Computed values

Crystal  Space group  Case  Functional  Net magnetic moment [μB per atom]
CrWVO6  P-421m  -1.2% biaxial strain in the (001) plane  PBEsol  0.5